Crystal; Space group; Functional; Average volume per atom [Å^3/atom]
MoWIr₄Ga₂; P4/mmm; PBEsol; 14.2